Calculated properties

We ran a mean-field microkinetic model on RPBE//rev-vdW-DF2 (worse than guessing on published processes) on plasma-free ALD of W metal on W(110) with W(C₆H₆)₂ and cyclohexa-1,3-diene (doses: 10 Pa for 2 s then 100 Pa for 10 s, with 5 s purges, chd: 1,3-cyclohexadiene) (remark: this model missed its lab check; the model has no sink for the precursor's carbon, so any that stays limits growth; no growth of W, with solid C favoured; that may be false, as this functional puts deposition too far uphill) and found that its net growth per cycle (GPC) of W at 100 °C is 0.00 atoms/nm².